Simulation summary

Q: What does optB88-vdW give for cubic trivanadium silicide?
A: The electronic density of states near the Fermi level (within about 0.4 eV) is 1.278 states/eV per atom.

Q: What does PBEsol give for the (11-20) surface of CoPtCu in P3m1 (5.3 Å film)?
A: The surface formation energy is 2.2 J/m2.

Q: What does PBEsol give for rock-salt lanthanum phosphide?
A: The a-axis lattice constant is 5.978 Å, the crystal density is 5.281 g/cm^3, the average nearest-neighbor distance is 2.989 Å and the shortest nearest-neighbor distance is 2.989 Å.
Measurements on it find a = 6.01 Å (rock-salt) and a density of 5.22 g/cm³.

Q: What does PBEsol give for a Hg$_\text{In}$ center (site 1 of 3) in ordered In$_{0.5}$Ga$_{0.5}$Sb in P1, #1 (1 in 6)?
A: The calculated E$_{gap}$ (HOMO-LUMO) is 0.000 eV.

Task: estimate the PBEsol result for AlCu(11$\bar{2}$0) surface in R$\bar{3}$m, #166 (8.3 Å film).
Answer: average nearest-neighbor distance 2.541 Å, film thickness (nucleus to nucleus) 7.046 Å and shortest nearest-neighbor distance 2.452 Å

Task: estimate the r²SCAN result for a Sb$_\text{Sn}$ center in ordered Sn$_{0.5}$Si$_{0.5}$O$_{2}$ in Cmmm, #65 (1 in 4) (remark: doubtful).
Answer: substitution energy 2.5 eV

Q: What does LDA give for CaHfO2F2 in R3m?
A: The volume is 12 Å³ per atom.

Task: estimate the optB88-vdW result for PtCu$_{3}$Al$_{6}$ in P3m1, #156.
Answer: electronic density of states near the Fermi level (within about 0.4 eV) 0.261 states/eV per atom